Calculated properties

compound, case, theory, remark, "layer adsorption energy per O atom, referenced to H₂O(g) minus H₂(g), exothermic negative [eV]"
Ni/Si-terminated NiSi(010) surface covered by a layer of O atoms, "b<a<c, O areal density 5.2 nm⁻²", RPBE on rescaled rev-vdW-DF2 geometries, the same calculation in rev-vdW-DF2 missed its lab check on pure metals, -0.86
Si/Ti-terminated TiSi(210) surface covered by a layer of O atoms, "axes b < c < a, 5.1 O atoms/nm²", RPBE on rescaled rev-vdW-DF2 geometries, the same calculation in rev-vdW-DF2 missed its lab check on pure metals, -1.11